First-principles data

ZrRuFeSn(1 1 0) surface (space group F-43m), 4.4 Å slab / BEEF-vdW / total magnetic moment per atom: 0.4 Bohr magnetons per atom
WMoS4 (space group Pc) / LDA (remark: doubtful: it includes the strain energy of another functional's geometry) / E_f: -1.1 eV atom⁻¹
Ru5RhPt2 (space group P3m1) / PBEsol / min. optical phonon freq. at Γ (imag. as negative): 36.99 cm^-1
ordered In0.8Ga0.2As (space group I-4m2) / r2SCAN / E_f: -0.4 eV atom⁻¹